First-principles data

| compound | system | method | remark | result |
|---|---|---|---|---|
| [Cr(NH3)4(H2O)2]³⁺ complex in water | geometry: octahedral, multiplicity: 4 | ωB97M-V/SMD//B3LYP-D4 with no outer waters | - | IAO partial charge of Cr 1.52 e; IAO fragment charge averaged over the NH3 ligands 0.27 e; average IAO charge per water ligand 0.19 e; most positive H atomic charge (IAO) 0.450 e; integrated spin density on Cr 3.07 |
| (110) face of bare molybdenum | ordered monolayer of the thiol C2H6S (R-SH → RS* + ½ H2, R = ethyl), 4.09 molecules/nm², 2 per cell | optB88-vdW on rev-vdW-DF2 geometries | not checked against measurements | reaction energy per molecule relative to the uncoated surface and gas-phase molecules (negative = favorable) -2.57 eV |
| amorphous InGaZnO4 | In atom (bonded to 4 O; 3.70 Å from the defect) at an O vacancy holding one H (charge +1; as H on metal; the missing O was bonded to 2 In and 1 Ga; nearest metals Ga at 1.9 Å, In at 2.1 Å, In at 2.7 Å, In at 3.5 Å and In at 3.6 Å) | r2SCAN | such values missed their lab check, which had only other elements; a learned potential made the glass | indium-115 quadrupolar coupling C_Q -140 MHz; quadrupolar asymmetry parameter η_Q 0.59 |
| baddeleyite (zirconia) | substitutional As impurity at the O site (As_O), charge -1, on the O site with 3 Zr at 2.05 to 2.16 Å, atom: Zr with 6 O at 2.07 to 2.35 Å and 1 As at 2.47 Å, 2.5 Å from the defect | r²SCAN ΔSCF | such values missed their lab check, which had only other elements | ΔE_B(Zr 3d) relative to the perfect crystal -1.16 eV; initial-state term of ΔE_B(Zr 3d) (defective minus perfect crystal) -0.65 eV; final-state relaxation contribution to the Zr 3d BE shift from the perfect-lattice value -0.51 eV |
| low quartz (silica) | Mg-H pair (Mg_Si–H_i), total spin moment of 0 μB in the +1 charge state and 1 μB in the 0 charge state, with a metastable structure in the +1 charge state | HSE06 | it has rearranged away from the named sites; a lower electronic state was found; such values missed their lab check | ΔE_rel at q = +1, initial geometry q = 0 2.40 eV; ΔE_rel at q = 0, initial geometry q = +1 5.08 eV |
| V_O near the orthorhombic Hf0.5Zr0.5O2(100)/amorphous SiO2 interface | a-SiO2 side, 5.7 Å from interface 1, site with 2 Si nearest neighbors | TASK | one site in one model; includes a wider rearrangement of the stack; not converged with the cell's size; the same calculation in HSE06 missed its lab check | (+2/0) charge transition level above the VBM of orthorhombic Hf0.5Zr0.5O2 3.11 eV |
| the aqueous conversion of [SnF3(OH)(H2O)2] (octahedral, singlet) to [SnF3(OH)(H2O)3] (pentagonal bipyramidal, singlet) | balanced by liquid water | r²SCAN-D4/SMD//B3LYP-D4 with no outer waters | not checked against measurements | standard-state Gibbs free energy change (25 °C) 24.1 kJ mol⁻¹ |
| fluorinated α-Al2O3(0001), with 10.2 F per nm² | top Al atom (originally bonded to 3 F and 3 O) carrying 1 PMe3, in a rebuilt form of the surface, 1.37 nm² cell | r²SCAN+rVV10 | a state may be metastable; the starting site has a lower form; the surface has many rebuilt forms, and lower ones may exist | atomic charge of Al from Bader analysis 2.56 e; Q_Bader(ligands, total) 0.14 e; outward displacement of the Al atom -0.02 Å; shortest aluminum–surface bond length 1.79 Å; residual coordination number of the Al atom to the surface 5 |
| amorphous mixed oxide of indium, gallium and zinc in the atomic proportions 4:2:3 | Zn atom (bonded to 4 O; 3.62 Å from the defect) at an O vacancy (charge 0; the missing O was bonded to 3 In and 1 Zn; nearest metals In at 1.8 Å, Zn at 1.8 Å, In at 2.5 Å, In at 3.1 Å and Zn at 3.6 Å) | HSE06 on r²SCAN geometries | such values missed their lab check; a learned potential made the glass | ⁶⁷Zn C_Q -23.5 MHz |
| pair of neutral Ga and Br atoms in vacuum | lowest-energy state found, separate α and β spatial orbitals | scalar-relativistic r²SCAN | - | N↑ − N↓ at 0.6 Å separation 2; N↑ − N↓ at 0.7 Å separation 0.00; N↑ − N↓ at 0.8 Å separation 0.00; N↑ − N↓ at 0.9 Å separation 0.00; N↑ − N↓ at 1 Å separation 0.00; N↑ − N↓ at 1.1 Å separation 0.00 |
| W(110), with half a layer of O in threefold hollows (2×1) | reaction Hf(NEtMe)4 → C12H31HfN4* + H* (by C-H scission, on the surface's metal atoms; Hf(NEtMe)4 = tetrakis(ethylmethylamido)hafnium), 1.13 nm² cell | optB88-vdW//r²SCAN+rVV10 | r2SCAN+rVV10 missed its lab check on barriers; crowded by its periodic images | E_TS − E_IS, with the adsorbed state as initial state (IS) 0.42 eV; apparent activation energy relative to the separated reactants -2.06 eV |
| gas-phase dissociation V(NEtMe)⁺ (rearranged) → V⁺ + NEtMe | - | ωB97M-V//ωB97X-D3(BJ) | not checked against measurements; unsure, as CCSD(T) disagrees | ΔE of dissociation at 0 K 3.61 eV |